DFT results

La3PdGe3 (Imm2, #44); r²SCAN+SOC; density of states within about 0.4 eV of the Fermi energy 0.675 states/eV per atom